First-principles data

NO* on p-cymene-precovered Ru(0001) (0.6 cymene/nm²) (1.59 nm² cell, cymene: p-cymene) was studied in rev-vdW-DF2 (remark: this method missed its lab check on clean surfaces; the clean surface's cell may differ in width), where its coverage-induced change in adsorption energy from the clean surface (positive if weaker) equals -0.12 eV.